First-principles data

With PBE0-D3(BJ)/SMD//B3LYP-D4, we obtain for HF2⁻/NH4⁺ attack on the Si–N bond of Si(OSiH3)2(NH2)–NHSiH3 (SiON cluster model) in water (associative mechanism, 3 additional explicit waters, preformed etchant complex at 1 mol/L) (remark: this method missed its lab check; probably overstates the barrier, as another protonated group would leave first; ωB97M-V's Si-N barriers are far below those from measured etch rates) a Gibbs energy barrier at 25 °C (largest rise from the reactants or any minimum reached first) of 40.3 kJ/mol and a log10 of the Eyring rate per bond in s⁻¹ (25 °C, 1 mol/L of preassociated etchant) of 5.7.

Calculations on the aqueous-phase reaction SiH3-SiH3 + HF2⁻ (Si–Si cleavage, Si cluster model) (second alternative to the lowest reaction path found, via an associative mechanism, 2 extra explicit waters, c(etchant) = 1 mol/L) with DLPNO-CCSD(T)/CBS//B3LYP-D4 plus ωB97M-V/SMD solvation (remark: this method missed its lab check) yield a Gibbs energy barrier at 25 °C (largest rise from the reactants or any minimum reached first) of 101.7 kJ/mol.

Calculations on the aqueous WO2(OH)-OWO2OH + F⁻ reaction (W–O cleavage, WO3 cluster model) (4 additional explicit waters, etchant concentration 1 mol/L, via initial coordination of the entering group to the metal) with PBE0-D3(BJ)/SMD//B3LYP-D4 (remark: this method missed its lab check; the metal has fewer neighbors than in many solids, so may react far more easily than its film; the metal may hold too few waters; ωB97M-V's barriers on metals are below measured ones; forms with a further bridge, which can be much lower, were left out) yield a Gibbs energy barrier at 25 °C (largest rise from the reactants or any minimum reached first) of 35.2 kJ/mol and a log10 of the Eyring rate per bond in s⁻¹ (25 °C, 1 mol/L of etchant) of 6.6.

With LC-ωPBE-D3(BJ)/SMD//B3LYP-D4, we obtain for the oxidation of the Ge–Ge bond in the Ge model cluster Ge(OH)F2-GeH3 by aqueous H2O2 (explicit solvation by 3 extra H2O, etchant conc. 1 M, nonconcerted oxidation, alternate mechanism to the lowest found) (remark: this method missed its lab check; ωB97M-V's barriers for Ge and SiGe are far above those from measured etch rates) a Gibbs energy barrier at 25 °C (largest rise from the reactants or any minimum reached first) of 138.9 kJ/mol.

Calculations on the aqueous oxidation of the Si-Si bond of SiF3-Si(GeH3)3 (a cluster model of SiGe) by peracetic acid (3 further explicit waters, etchant at 1 mol/L, multistep oxidation) with r²SCAN-D4/SMD//B3LYP-D4 (remark: this method missed its lab check) yield a Gibbs energy barrier at 25 °C (largest rise from the reactants or any minimum reached first) of 33.2 kJ/mol and a log10 of the Eyring rate per bond in s⁻¹ (25 °C, 1 mol/L of etchant) of 7.0.

With PBE0-D3(BJ)/SMD//B3LYP-D4, we obtain for aqueous-phase oxidation of the Ge-Ge bond of Ge(GeH3)3-GeH3 (Ge cluster model) by H2O2 + HF (concerted oxidation pathway, 3 extra explicit waters, 1 mol L⁻¹ pre-associated etchant) (remark: this method missed its lab check; B3LYP-D4 and ωB97M-V disagree, so the saddle may be misplaced; ωB97M-V's barriers for Ge and SiGe are far above those from measured etch rates) a Gibbs energy barrier at 25 °C (largest rise from the reactants or any minimum reached first) of 141.7 kJ/mol and a log10 of the Eyring rate per bond in s⁻¹ (25 °C, 1 mol/L of preassociated etchant) of -12.0.

With r²SCAN-D4/SMD//B3LYP-D4, we obtain for the aqueous cleavage of the Si-N bond of Si(CH3)2(NH2)-NHSiH3 (a cluster model of SiCN) by HO2⁻ (keeping its O-O bond) (3 further explicit waters, etchant at 1 mol/L, associative path) (remark: this method missed its lab check; ωB97M-V's Si-N barriers are far below those from measured etch rates) a Gibbs energy barrier at 25 °C (largest rise from the reactants or any minimum reached first) of 66.0 kJ/mol and a log10 of the Eyring rate per bond in s⁻¹ (25 °C, 1 mol/L of etchant) of 1.2.

Calculations on the Zr-O bond cleavage of cluster Zr(OH)3-OZr(OH)3 (modelling ZrO2) by aqueous oxalic acid (3 further explicit waters, etchant at 1 mol/L, a second alternative to the lowest path found, a path on which the metal first binds the new group) with ωB97M-V/C-PCM//B3LYP-D4 (remark: this method missed its lab check; the vibrations don't confirm a saddle; the metal has fewer neighbors than in many solids, so may react far more easily than its film; the metal may hold too few waters; ωB97M-V's barriers on metals are below measured ones; forms with a further bridge, which can be much lower, were left out) yield a Gibbs energy barrier at 25 °C (largest rise from the reactants or any minimum reached first) of 76.3 kJ/mol.

With PBE0-D3(BJ)/SMD//B3LYP-D4, we obtain for aqueous Si–N bond cleavage in SiF3-NHSiH3 (Si3N4 cluster model) by H2O with the assistance of H2SO4 (associative mechanism, 3 additional explicit waters, preformed etchant complex at 1 mol/L) (remark: this method missed its lab check; rough, as its top isn't a saddle; ωB97M-V's Si-N barriers are far below those from measured etch rates) a Gibbs energy barrier at 25 °C (largest rise from the reactants or any minimum reached first, even off the path) of 38.7 kJ/mol and a log10 of the Eyring rate per bond in s⁻¹ (25 °C, 1 mol/L of preassociated etchant) of 6.0.

Calculations on the aqueous cleavage of the Si-O bond of SiF3-OSiH3 (a cluster model of SiO2) by OH⁻ (6 further explicit waters, etchant at 1 mol/L, associative path) with PBE0-D3(BJ)/SMD//B3LYP-D4 (remark: this method missed its lab check) yield a Gibbs energy barrier at 25 °C (largest rise from the reactants or any minimum reached first) of 52.0 kJ/mol and a log10 of the Eyring rate per bond in s⁻¹ (25 °C, 1 mol/L of etchant) of 3.7.

With ωB97M-V/SMD//B3LYP-D4, we obtain for Zr–N bond breaking by HF(aq) aided by H3O⁺(aq) at an oxidized zirconium nitride surface (cluster model: Zr(OH)3-NHZr(OH)3) (route starting with metal binding of the new group, in 1 M pre-associated etchant with 3 extra explicit solvent waters) (remark: this method missed its lab check; the metal has fewer neighbors than in many solids, so may react far more easily than its film; the metal may hold too few waters; ωB97M-V's barriers on metals are below measured ones; forms with a further bridge, which can be much lower, were left out) a Gibbs energy barrier at 25 °C (largest rise from the reactants or any minimum reached first) of 51.8 kJ/mol and a log10 of the Eyring rate per bond in s⁻¹ (25 °C, 1 mol/L of preassociated etchant) of 3.7.

With LC-ωPBE-D3(BJ)/SMD//B3LYP-D4, we obtain for the aqueous TaO(OH)2-OTaO(OH)2 + HF2⁻ reaction (Ta–O cleavage, Ta2O5 cluster model) (3 additional explicit waters, etchant concentration 1 mol/L, via initial coordination of the entering group to the metal) (remark: this method missed its lab check; the metal has fewer neighbors than in many solids, so may react far more easily than its film; the metal may hold too few waters; ωB97M-V's barriers on metals are below measured ones; forms with a further bridge, which can be much lower, were left out) a Gibbs energy barrier at 25 °C (largest rise from the reactants or any minimum reached first) of 67.5 kJ/mol and a log10 of the Eyring rate per bond in s⁻¹ (25 °C, 1 mol/L of etchant) of 1.0.

With ωB97M-V/C-PCM//B3LYP-D4, we obtain for Si-Si bond cleavage in Si(NH2)3-SiH3 by HF2⁻ in aqueous solution (Si-rich SiN_x cluster model) (plus 3 explicit H2O, etchant conc. 1 M, proceeding associatively on a path other than the lowest found) (remark: this method missed its lab check) a Gibbs energy barrier at 25 °C (largest rise from the reactants or any minimum reached first) of 80.0 kJ/mol.

Calculations on the reaction of Sc(OH)2(H2O)–OSc(OH)2(H2O) (model compound for Sc2O3) with HF and the H3O⁺ ion that cleaves the Sc–O linkage in water (alternative to the lowest reaction path found, bond from metal to entering group formed first, 3 extra explicit waters, c(etchant) = 1 mol/L, etchant fragments already together) with PBE0-D3(BJ)/SMD//B3LYP-D4 (remark: this method missed its lab check; the metal has fewer neighbors than in many solids, so may react far more easily than its film; the metal may hold too few waters; ωB97M-V's barriers on metals are below measured ones; forms with a further bridge, which can be much lower, were left out) yield a Gibbs energy barrier at 25 °C (largest rise from the reactants or any minimum reached first) of 49.1 kJ/mol.

With LC-ωPBE-D3(BJ)/SMD//B3LYP-D4, we obtain for the aqueous Si(OH)3-OSi(OH)2F + OH⁻ reaction (Si–O cleavage, SiO2 cluster model) (plus 3 explicit H2O, etchant conc. 1 M, proceeding associatively on a path other than the lowest found) (remark: this method missed its lab check) a Gibbs energy barrier at 25 °C (largest rise from the reactants or any minimum reached first) of 65.8 kJ/mol.

With PBE0-D3(BJ)/SMD//B3LYP-D4, we obtain for the splitting of the Si–Br bond in Si(SiH3)3–Br (a cluster mimicking Si after halogen-based etching) on reaction with H3PO4 under aqueous conditions (microsolvated by 3 extra waters, 1 mol/L etchant, associative route) (remark: this method missed its lab check) a Gibbs energy barrier at 25 °C (largest rise from the reactants or any minimum reached first) of 30.3 kJ/mol and a log10 of the Eyring rate per bond in s⁻¹ (25 °C, 1 mol/L of etchant) of 7.5.

With LC-ωPBE-D3(BJ)/SMD//B3LYP-D4, we obtain for the aqueous cleavage of the Ti-O bond of Ti(OH)3-OTi(OH)3 (a cluster model of TiO2) by H3PO4 (2 further explicit waters, etchant at 1 mol/L, a path on which the metal first binds the new group) (remark: this method missed its lab check; B3LYP-D4 and ωB97M-V disagree, so the saddle may be misplaced; the metal has fewer neighbors than in many solids, so may react far more easily than its film; the metal may hold too few waters; ωB97M-V's barriers on metals are below measured ones; forms with a further bridge, which can be much lower, were left out) a Gibbs energy barrier at 25 °C (largest rise from the reactants or any minimum reached first, even off the path) of 50.4 kJ/mol and a log10 of the Eyring rate per bond in s⁻¹ (25 °C, 1 mol/L of etchant) of 4.0.

With r²SCAN-D4/SMD//B3LYP-D4, we obtain for aqueous-phase rupture of the Si–O linkage by H2O, facilitated by H3PO4, in hafnium silicate modeled as the cluster SiF3-OHf(OH)3 (microsolvated by 3 extra waters, 1 mol/L etchant, associative route) (remark: this method missed its lab check; the metal has fewer neighbors than in many solids, so may react far more easily than its film; the metal may hold too few waters; forms with a further bridge, which can be much lower, were left out) a Gibbs energy barrier at 25 °C (largest rise from the reactants or any minimum reached first, even off the path) of 46.9 kJ/mol and a log10 of the Eyring rate per bond in s⁻¹ (25 °C, 1 mol/L of etchant) of 4.6.

With ωB97M-V/SMD//B3LYP-D4, we obtain for the aqueous oxidation of the Si-B bond of SiH2(OH)-BH3⁻ (a cluster model of boron-doped silicon) by H2O2 (explicit solvation by 3 extra H2O, etchant conc. 1 M, nonconcerted oxidation, alternate mechanism to the lowest found) (remark: this method missed its lab check) a Gibbs energy barrier at 25 °C (largest rise from the reactants or any minimum reached first) of 149.6 kJ/mol.

Calculations on the aqueous cleavage of the Sc-N bond of Sc(OH)F(H2O)-NHSc(OH)2(H2O) (a cluster model of ScN) by HF2⁻ (3 further explicit waters, etchant at 1 mol/L, a path on which the metal first binds the new group) with ωB97M-V/C-PCM//B3LYP-D4 (remark: this method missed its lab check; the metal has fewer neighbors than in many solids, so may react far more easily than its film; the metal may hold too few waters; ωB97M-V's barriers on metals are below measured ones; forms with a further bridge, which can be much lower, were left out) yield a Gibbs energy barrier at 25 °C (largest rise from the reactants or any minimum reached first) of 62.6 kJ/mol and a log10 of the Eyring rate per bond in s⁻¹ (25 °C, 1 mol/L of etchant) of 1.8.

Calculations on the aqueous cleavage of the Si-Si bond of SiF3-Si(OH)3 (a cluster model of silicon) by HF2⁻ (3 further explicit waters, etchant at 1 mol/L, associative path) with LC-ωPBE-D3(BJ)/SMD//B3LYP-D4 (remark: this method missed its lab check) yield a Gibbs energy barrier at 25 °C (largest rise from the reactants or any minimum reached first) of 81.1 kJ/mol and a log10 of the Eyring rate per bond in s⁻¹ (25 °C, 1 mol/L of etchant) of -1.4.

With PBE0-D3(BJ)/SMD//B3LYP-D4, we obtain for the breaking of the Al-As bond in a cluster model of AlAs, AlCl2(H2O)-AsH2, on reaction with HCl in the aqueous phase (route starting with metal binding of the new group, in 1 M pre-associated etchant with 3 extra explicit solvent waters) (remark: this method missed its lab check; the metal has fewer neighbors than in many solids, so may react far more easily than its film; the metal may hold too few waters; ωB97M-V's barriers on metals are below measured ones) a Gibbs energy barrier at 25 °C (largest rise from the reactants or any minimum reached first) of 46.2 kJ/mol and a log10 of the Eyring rate per bond in s⁻¹ (25 °C, 1 mol/L of preassociated etchant) of 4.7.

Calculations on the breaking of the W-O bond in a cluster model of WO3, WO2(OH)-OWO2OH, on reaction with HF in the aqueous phase (1 further explicit water, [etchant] = 1 M, path with the metal binding the incoming group first) with ωB97M-V/SMD//B3LYP-D4 (remark: this method missed its lab check; the vibrations don't confirm a saddle; the metal has fewer neighbors than in many solids, so may react far more easily than its film; the metal may hold too few waters; ωB97M-V's barriers on metals are below measured ones; forms with a further bridge, which can be much lower, were left out) yield a Gibbs energy barrier at 25 °C (largest rise from the reactants or any minimum reached first) of 50.0 kJ/mol and a log10 of the Eyring rate per bond in s⁻¹ (25 °C, 1 mol/L of etchant) of 4.0.

With ωB97M-V/SMD//B3LYP-D4, we obtain for the aqueous oxidation of the Ge-Si bond of Ge(SiH3)(OH)2-SiH3 (a cluster model of SiGe) by HO2⁻ (1 further explicit water, etchant at 1 mol/L, a second alternative to the lowest path found, multistep oxidation) (remark: this method missed its lab check; rough, as a constrained structure stands in for a saddle; with so few waters the barrier may be far off; ωB97M-V's barriers for Ge and SiGe are far above those from measured etch rates) a Gibbs energy barrier at 25 °C (largest rise from the reactants or any minimum reached first) of 38.1 kJ/mol.